[HSE06] hexagonal Nb2AuC (P6_3/mmc): DOS near E_F (about ±0.2 eV) = 0.441 states/eV per atom
[PBEsol] NiAs-type scandium monotelluride (P6_3/mmc): DOS near E_F (about ±0.2 eV) = 0.798 states/eV per atom
[rVV10] CdI2-type titanium(IV) telluride, shear strain of +3% between the [1-100] and [11-20] directions: DOS near E_F (about ±0.2 eV) = 0.520 states/eV per atom, avg. Fermi velocity v_F = 3.710 10⁵ m/s, E(ε) − E(0) = 2.037 meV per atom, shear stress component = 0.817 GPa
[SCAN+rVV10] monoclinic ordered Si0.5Ge0.375Sn0.125 (Cm), -1% biaxial strain parallel to (001): DOS near E_F (about ±0.2 eV) = 0.022 states/eV per atom
[LDA] Hf5C2Ge2Sn (R3m): DOS near E_F (about ±0.2 eV) = 0.538 states/eV per atom
[HSE06] tetragonal MoCo4Al3 (P4/mmm): DOS near E_F (about ±0.2 eV) = 0.379 states/eV per atom, spin polarisation of the electronic states near the Fermi level = -8.68 %, G_H = 100.5 GPa, E_Hill = 230.1 GPa, stiffness matrix element C11 = 268.9 GPa, stiffness matrix element C12 = -5.92 GPa
[PBEsol] YRhIn2 (Cmcm), -0.8% biaxial strain in the (100) plane: DOS near E_F (about ±0.2 eV) = 0.524 states/eV per atom, E(ε) − E(0) = 0.908 meV per atom, mean biaxial stress (tension positive) = -0.907 GPa
[LDA] hexagonal SrPdAg4 (P-6m2): DOS near E_F (about ±0.2 eV) = 0.298 states/eV per atom
[r2SCAN+rVV10] MnNi2Ga (Fm-3m): DOS near E_F (about ±0.2 eV) = 0.700 states/eV per atom, avg. Fermi velocity v_F = 4.128 10⁵ m/s, spin polarisation of the electronic states near the Fermi level = -50.54 %, maximum site-projected spin moment = 3.733 μB [experimental value: ordered moment = 3.84 μB (L2_1 austenite, for Mn, neutron diffraction)]
[r2SCAN+rVV10] trigonal TaWSe2Te2 (P3m1): DOS near E_F (about ±0.2 eV) = 0.484 states/eV per atom
[r2SCAN+SOC] tetragonal Co2NiMgN (P4/mmm): DOS near E_F (about ±0.2 eV) = 0.374 states/eV per atom, maximum site-projected spin moment = 1.487 μB, maximum absolute m_orb over all atomic sites = 0.022 μB
[OFR2] SnGe4C (Imm2), at 3 GPa: DOS near E_F (about ±0.2 eV) = 0.136 states/eV per atom